At the r2SCAN+rVV10 level, orthorhombic Pb2BiInS5 in Cmc2_1, no. 36 shows a mean Bader basin volume (Pb) of 24.3 Å³, a mean Bader basin volume (Bi) of 21.5 Å³, a mean Bader basin volume (In) of 17.4 Å³ and a mean Bader basin volume (S) of 27.0 Å³.
At the r2SCAN level, tetragonal TaIr2Zn in I4/mmm, no. 139 shows a calculated band gap of 0.00 eV.
At the r2SCAN+rVV10 level, BaAg2GeTe3Se in P1 shows a calculated least direct gap of 0.12 eV and a calculated band gap with spin-orbit coupling of 0.05 eV.
According to r2SCAN+U, Ca2MnFeO5 in Pnma has a shear modulus of 59.4 GPa, a Young's modulus of 155 GPa, a Poisson ratio of 0.31, a density of 4.07 g/cm³, a hydrostatic bulk modulus of 134 GPa and a universal anisotropy index of 0.20.
At the r2SCAN level, hexagonal CaMgPt in P-62m, no. 189 shows a bulk modulus of 68 GPa.
At the r2SCAN level, tetragonal La6ZnGe in I4/mmm, no. 139 shows an interband ε2 (3 eV) of 11 and an interband ε2 (5 eV) of 4.5.
According to r2SCAN, orthorhombic Tb2Ni2In in Cmmm, no. 65 has a mean Bader charge (Tb) of 1.42 e, a mean Bader charge (Ni) of -1.00 e and a mean Bader charge (In) of -0.86 e.
According to r2SCAN, monoclinic ScMg2Ag8 in C2/m, no. 12 has a reflectance (450 nm) of 68 %, a reflectance (550 nm) of 68 %, a reflectance (633 nm) of 71 % and a reflectance (650 nm) of 71 %.
At the r2SCAN level, BaTm2O4 in Pnma shows a bulk over shear modulus of 1.92, a longitudinal sound speed of 5.18 km/s, a transverse sound speed of 2.87 km/s, a mean sound speed of 3.20 km/s, a Debye temperature of 387 K and a minimum lattice thermal conductivity of 1.0 W/(m K).
According to r2SCAN shifted to the HSE06 gap + spin-orbit coupling, Cs2PbF4 in I4/mmm has a refractive index at long wavelengths of 1.64, an electronic permittivity of 2.68, a refractive index at 589 nm of 1.67, a birefringence at long wavelengths of 0.012, a birefringence at 589 nm of 0.021 and a Abbe number of 25.
According to r2SCAN shifted to the HSE06 gap, orthorhombic TlAgF2 in Amm2, no. 38 has a refractive index at long wavelengths of 2.24, an electronic permittivity of 5.01, a refractive index at 589 nm of 2.51, a birefringence at long wavelengths of 0.435, a birefringence at 589 nm of 0.873 and an onset of direct absorption at 1 per μm of 2.40 eV.
At the r2SCAN level, Ti2S3 in C2/m shows an elastic constant (C11) of 177 GPa, an elastic constant (C12) of 37.6 GPa, an elastic constant (C13) of 48.9 GPa, an elastic constant (C22) of 170 GPa, an elastic constant (C23) of 48.4 GPa and an elastic constant (C33) of 151 GPa.